{"formula": "TaCuGa2", "sg": "P4/mmm, tetragonal", "xc": "vdW-DF3-opt2", "density of states within about 0.4 eV of the Fermi level [states/eV per atom]": 0.242}